Calculations on the band of the antisymmetric Si-O stretch of O bonded to two Si (one mode per cell) at the reacting site before the step O-H* + O-SiMe2(NMe2)* → (O)2SiMe2* + HNMe2 (earlier: SiMe2(NMe2)2 binds at O-H and loses NMe2 as HNMe2) on amorphous SiO2 surface with 4.1 OH groups per nm² (1.5 nm² cell) with r2SCAN+rVV10 (remark: not checked against measurements; one small patch, and a learned potential made the glass) yield an IR intensity per cell with the field normal to the surface of 140 km/mol.
With rev-vdW-DF2, we obtain for the band of the bend of CH bonded to two C and Ru (mixed with the C-C stretch of CH bonded to two C and Ru; the highest in wavenumber of 7 such; one mode per cell) at the reacting site after the step C5H5* → C5H4* + H* (earlier: Cp is adsorbed alone) on bare Ru(0001) (1.0 nm² cell) (remark: not checked against measurements; the product may have lower forms) an IR intensity per cell with the field normal to the surface of 0.0 km/mol.
Calculations on the band of the bend of SiH bonded to three Si (4 modes per cell) at the reacting site after the step O-H* + O-MoO2Cl* → (O)2MoO2* + HCl (earlier: MoO2Cl2 binds at O-H and loses Cl as HCl) on Si(100)-(2×1), with one OH and one H on each dimer, and every OH on the same side of the row (1.2 nm² cell) with rev-vdW-DF2 (remark: not checked against measurements; the product may have lower forms) yield an IR intensity per cell with the field normal to the surface of 0.7 km/mol.